{"formula": "interstitial H defect in the near-interface region of an amorphous Al2O3/monolayer MoS2 stack", "case": "0.3 Å from interface 2 on the monolayer MoS2 side, q = +1: bonded to 1 O, q = -1: bonded to 1 S", "xc": "HSE06+D3(BJ)", "remark": "one site in one model; one charge is only metastable; includes a wider rearrangement of the stack; its depth differs with its charge; this method missed its lab check; includes rebonding", "vertical 0 → +1 transition level above the valence band maximum of monolayer MoS2 [eV]": 0.83, "E_relax after vertical transition (0 → +1) [eV]": 4.29, "ΔQ between the relaxed geometries of charge states +1 and 0 [amu^½ Å]": 15.1}